A surface Ru atom (bonded to 6 Al and 4 Ru, and to F of the adsorbate; level with the adsorbate-free surface's top heavy atom; one of 2 alike) beside reacted SF6 (split into F3S (on Ru), 2 × F (on Al and Ru) and F (on Al)) on pristine RuAl(110) (coverage 1.00 per nm²) was studied in r2SCAN on r2SCAN+rVV10 geometries (remark: other products may be lower), where its Q_Bader of Ru (ground state) equals -1.41 e and its Bader charge of Ru with the core hole (hole charge included) equals -1.30 e.
A surface Ru atom (bonded to H and 9 Ru, and to C of the adsorbate; level with the adsorbate-free surface's top heavy atom; one of 2 alike) beside reacted SiMe3F (split into C2H6FSi (on Ru) and CH3 (on Ru)) on bare Ru(0001) surface (coverage 0.99 per nm²) was studied in r2SCAN on r2SCAN+rVV10 geometries (remark: other products may be lower), where its Q_Bader of Ru (ground state) equals 0.04 e and its Bader charge of Ru with the core hole (hole charge included) equals -0.23 e.
Interstitial Ru in 4H-SiC (P63mc) (4H polytype, charge +2, atom: Ru with 6 Si at 2.16 to 2.65 Å and 6 C at 2.19 to 2.22 Å, part of the defect) was studied in r2SCAN, where its QTAIM atomic charge of Ru in the ground state equals -0.02 e.